Within DFT (PBEsol), the (410) facet of calcium ferrite-type strontium scandate is found to have a γ_surf of 1.31 J m⁻².